DFT results

- LaRu4Sb12 (Im-3): WC density of states within about 0.4 eV of the Fermi level 0.508 states/eV per atom